DFT results

r2SCAN meta-GGA gives Ni3Hf2Si4 (space group Cmce, No. 64) a real permittivity ε′ at 633 nm of 4.5 and an imaginary permittivity ε″ at 633 nm of 18. r2SCAN meta-GGA predicts that CsCuH2 (space group R-3m) has a ΔE(VB1–VB2) of 0.12 eV. r2SCAN meta-GGA gives bcc cobalt metal a mean Bader effective charge QB of Co of 0.00 e. r2SCAN+rVV10 gives AuK2CsO (space group P4/mmm, No. 123) an E_f of -0.8 eV atom⁻¹. r2SCAN meta-GGA predicts that Li9Ge4 (space group Cmcm, No. 63) has a ρλ along the worst axis of 28.9 ×10⁻¹⁶ Ω m². r2SCAN meta-GGA predicts that Al3Pt2Ba (space group Cmcm, No. 63) has a ρλ along the worst axis of 40.7 ×10⁻¹⁶ Ω m². r2SCAN meta-GGA predicts that Cu3Li5O6 (space group P1, No. 1) has a calculated band-gap energy of 0.4 eV. r2SCAN+rVV10 gives C16H15BrN2O (space group P-1, No. 2) an electron mass 13° off the [11−1] direction of 4.9 m0, an effective mass of electrons at an angle of 20° to the normal of the (100) plane of 8.6 m0 and an electron mass 17° off the [1−1−1] direction of 41 m0. r2SCAN meta-GGA predicts that Pt5Mo (space group Cmmm, No. 65) has a Mo 4d electron count per atom (filled states) of 5.1, an occupied Mo 4d band center relative to the Fermi level of -3.57 eV, a Pt 5d electron count per atom (filled states) of 8.9 and an occupied Pt 5d band center relative to the Fermi level of -3.80 eV. r2SCAN meta-GGA predicts that AlPtRuMn (space group F-43m, No. 216) has an intraband plasma frequency of 3.21 eV, an rms band velocity at the Fermi level of 4.18 ×10⁵ m/s and a ρλ of 20.6 ×10⁻¹⁶ Ω m². r2SCAN meta-GGA predicts that ZnIrRhSc (space group F-43m, No. 216) has an average volume per atom of 15 Å3/atom. r2SCAN meta-GGA predicts that BiAu4Ag (space group P6/mmm, No. 191) has a reflectivity at 450 nm of 53 %, a reflectivity at 550 nm of 53 %, a reflectivity at 633 nm of 63 % and a reflectivity at 650 nm of 66 %.